Computed values

SiO2 on Si(001), O atom (bonded to 2 Si at 1.61 to 1.62 Å with an angle of 131°; 3.4 Å from the defect's centre; 1.4 Å into the amorphous SiO2 from the interface) at a Si dangling bond (backed by three Si, a model of the Pb1 centre) (charge 0; spin moment 1 μB; 0.7 Å into the Si from the interface) in a stack
functional: r2SCAN ΔSCF on HSE06 geometries
remark: atoms' shifts narrowly missed their lab check; one small model of the interface; the mean of any spin-split line
ΔEB(O 1s) referenced to the average line position inside the a-SiO₂ layer without the defect: -0.75 eV

a-SiO₂ (4.1 OH/nm²), reaction Ru(tmm)(CO)3 → Ru(tmm)(CO)2* + CO (Ru(tmm)(CO)3 = tricarbonyl(trimethylenemethane)ruthenium) at a full inhibitor layer of CF3COOH (bound by CF3COOH + OH* → C2O2F3* + H2O; 3.4 per nm²), lateral cell area: 1.45 nm²
functional: ωB97M-V//r2SCAN+rVV10
remark: not checked against measurements; an unconfirmed saddle; one patch of a glass that a learned potential made; the slab has a lower form
apparent barrier (transition state vs. separated reactants): 1.38 eV
activation barrier from the adsorbed state: 2.01 eV
TS energy on the inhibited surface relative to that on the uninhibited surface, each at its best site: 0.55 eV

a-InGaZnO₄ (low density, 4.75 g/cc), Zn atom (bonded to 3 O; 2.95 Å from the defect) at interstitial H (charge -1; as a hydroxyl; nearest metals In at 2.7 Å, In at 2.8 Å, In at 2.8 Å, Ga at 2.8 Å and Ga at 2.9 Å)
functional: HSE06 on r2SCAN geometries
remark: such values missed their lab check; a learned potential made the glass; it may ionize in a larger cell; metals trap two of the electrons, and in HSE06 such forms are almost never as stable as charge +1; includes a lasting rearrangement of the glass
C_Q (e²qQ/h) of ⁶⁷Zn: 49.7 MHz

bare Ru(0001), tetrakis(tert-butoxo)hafnium adsorbed on a full inhibitor layer of 3-hexyne (bound by hexyne → C6H9* + ½ H2; 3.2 per nm²), 1.57 nm² cell, gas at 10 Pa
functional: transition-state theory on optB88-vdW//r2SCAN+rVV10
remark: not checked against measurements; with estimated vibrations
log10 of the equilibrium fractional coverage by the intact molecule at 250 °C, ignoring reactions: -5.3

monoclinic hafnium dioxide in P2₁/c, #14, N on the O site (NO), oxygen site having 3 hafnium neighbours, mean distance 2.08 Å, excess of spin-up over spin-down worth 1 μB at charge +2 and 0 μB at charge +1, charge +2 relaxed to a metastable form
functional: hybrid DFT (HSE06)
remark: one charge is never the lowest (negative U); such barriers missed their lab check, and real ones can be far lower
classical barrier for electron capture at charge state +2 (configuration-coordinate diagram): 1.65 eV
Marcus barrier for electron capture in charge state +2: 1.45 eV

Al₃Sc (scandium trialuminide) in Pm-3m, #221, unsupported Ø 0.95 nm nanowire with [110] axial orientation, made, longitudinal transport at 300 K, one 24-atom Al₁₈Sc₆ unit per period
functional: RPBE on rescaled r2SCAN geometries
remark: not checked against measurements
ballistic conductance: 5.26 G₀
ballistic electrical conductance divided by cross-section area: 0.561 ×10¹⁵ S/m²
(G_bal/A)/(G_bal/A)_bulk: 0.999
conductivity ratio σ/σ_bulk assuming equal, constant relaxation times: 0.591

the gas-phase dissociative electron attachment e⁻ + SiHF3 → SiF3 + H⁻
functional: PBE0-D3(BJ)//ωB97X-D3(BJ)
remark: not checked against measurements
thermochemical threshold at 0 K: 3.46 eV

C solute at the Σ5 (310)[001] STGB in bcc Mo, 1.27 solutes per nm² of boundary
functional: DFT-PBEsol
remark: the same calculation in r2SCAN missed its lab check
segregation energy at the most stable site, relative to the most stable site in bulk Mo (negative = bound): -2.36 eV

wurtzite gallium(III) nitride, interstitial Ni atom (Niᵢ), charge +2, spin 1, about C3v symmetry, nucleus: Ga with 4 N at 1.94 to 1.99 Å, 3.79 Å from the atom with the most spin, mean of 3 alike
functional: DD-PBE0 on HSE06 geometries
⁶⁹Ga nuclear quadrupole coupling eQV_zz/h: 10.2 MHz
spin density integrated over the atom's Voronoi cell: 0.003 electrons

HF(a) + O(a) → OH(a) + F(a) on Rh(111)
functional: harmonic transition-state theory on rev-vdW-DF2
remark: this method missed its lab check on barriers
log10(k_rev/s⁻¹) at 300 °C, per site at unit coverages: 13.1

clean NiAl(110), surface Ni atom (bonded to 6 Al and 4 Ni, and to C of the adsorbate; 0.1 Å above the adsorbate-free surface's top heavy atom) beside intact adsorbed Co(CO)3(NO), adsorbed at a surface density of 1.08 × 10¹⁴ per cm²
functional: RPBE ΔSCF on r2SCAN+rVV10 geometries
remark: its lab check passed, but had no case like this
Ni 2p3/2 core-level binding energy relative to EF (calibrated against one experimental peak): 853.17 eV
Ni 2p3/2 CLS relative to the substrate component: 0.30 eV

diamond cubic silicon in Fd-3m, #227, interstitial Sc atom (Scᵢ), total spin moment of 0 μB in the +3 charge state and 1 μB in the +2 charge state
functional: DD-r2SCAN
remark: such values missed their lab check
E(q = +3, Req of q = +2) − E(q = +3, Req of q = +3): 0.06 eV
SHR in charge state +3, from the geometry of charge state +2: 2.0
effective phonon energy at charge +3, +3/+2 configuration coordinate: 30 meV
E(q = +2, Req of q = +3) − E(q = +2, Req of q = +2): 0.06 eV
SHR in charge state +2, from the geometry of charge state +3: 1.9
effective phonon energy at charge +2, +3/+2 configuration coordinate: 30 meV

amorphous 3:1:2 indium-gallium-zinc oxide, O atom (bonded to 2 In and 2 Zn at 1.86 to 2.35 Å), pristine, quenched model 3
functional: DFT (r2SCAN)
remark: such values missed their lab check; a learned potential made the glass
¹⁷O quadrupole coupling C_Q (eQV_zz/h): -3.16 MHz
electric-field-gradient (EFG) asymmetry η: 0.65

amorphous 5:1:6 indium-gallium-zinc oxide, Zn atom (neighbours O at 1.95, 1.98 and 2.08 Å; nearest metal Zn at 2.77 Å; 1.77 Å from the defect) with the most spin in its sphere at an O vacancy (charge +1; the missing O was bonded to 1 In, 1 Ga and 2 Zn; nearest metals Zn at 1.8 Å, Zn at 1.8 Å, In at 2.6 Å, Ga at 2.9 Å and Zn at 3.5 Å)
functional: HSE06 on r2SCAN geometries
remark: not checked against measurements; a learned potential made the glass; it may ionize in a larger cell; the isotropic part lacks core polarization; this form is never the stable one in HSE06
⁶⁷Zn isotropic hyperfine parameter A_iso: 268 MHz
smallest-magnitude principal value of the ⁶⁷Zn hyperfine tensor: 258 MHz
intermediate-magnitude principal value of the ⁶⁷Zn hyperfine tensor: 261 MHz
principal ⁶⁷Zn HFCC (largest in magnitude): 286 MHz

a free-standing (001) film of 6 cation layers cut from monoclinic (P21/c) ZrO2, with 2 HCl taken up on each face per 27 Å² cell
functional: one-shot HSE06 on r2SCAN+rVV10 orbitals and geometries
remark: not checked against measurements
surface energy γ (mean of both faces, relative to the crystal and free HCl at 0 K): -0.09 J/m^2
ΔE vs. bulk m-phase (P21/c) and free HCl at 0 K: -23.8 meV per cation
integral adsorption energy per HCl, starting from the uncovered film (negative for exothermic uptake): -1.308 eV

Y,Ga-codoped t-Hf₀.₅Zr₀.₅O₂ (P42/nmc) with 3.12% Y and 3.12% Ga on the cation sublattice and 1.56% of O sites vacant for charge compensation, fully relaxed, single Hf₁₅Zr₁₅YGaO₆₃ SQS
functional: DFT (LDA)
remark: the same calculation in r2SCAN+rVV10 missed its lab check; linear only in small fields
average clamped static dielectric constant: 39.7
lowest eigenvalue of the clamped static dielectric tensor: 20.7
intermediate principal component of the static permittivity tensor (clamped): 48.6
largest principal static dielectric constant at fixed strain: 49.8